DFT results

Ta transport along the (11-23)/[1-100] symmetric tilt grain boundary in hexagonal close-packed Ru | PBEsol (remark: the same calculation in r2SCAN missed its lab check) | ΔE for moving the solute from its most stable bulk Ru site to the segregation site (negative = downhill): -0.92 eV